Al2Ni2Co4NbTi3 (#8) | r2SCAN | density ρ 6.932 g/cm3 | ⟨dNN⟩ 2.486 angstrom | a-axis lattice constant 8.330 angstrom | b lattice parameter 5.742 angstrom | lattice constant c 6.793 angstrom | conventional unit cell angle β 108.4 °
Ga2Si2O7 (#12) | HSE06 | density ρ 4.473 g/cm3 | ⟨dNN⟩ 1.673 angstrom | a-axis lattice constant 6.262 angstrom | b lattice parameter 8.087 angstrom | lattice constant c 4.669 angstrom | conventional unit cell angle β 105.0 °
Zn2Hg2CaSe5 (#119) | r2SCAN | density ρ 5.817 g/cm3 | ⟨dNN⟩ 2.590 angstrom | a-axis lattice constant 4.243 angstrom | lattice constant c 30.66 angstrom | Ca-site bond length averaged over the 4 nearest neighbours 2.798 angstrom
Pt2TiS3Se3 (#8) | r2SCAN+D3(BJ) | density ρ 6.939 g/cm3 | ⟨dNN⟩ 2.413 angstrom | a-axis lattice constant 18.02 angstrom | b lattice parameter 3.572 angstrom | lattice constant c 5.736 angstrom | conventional unit cell angle β 91.67 °